{"formula": "AlB2-type YB2", "xc": "MACE-MPA-0 (machine-learned potential)", "lowest optical phonon at the zone centre (negative if imaginary) [cm⁻¹]": 324.0}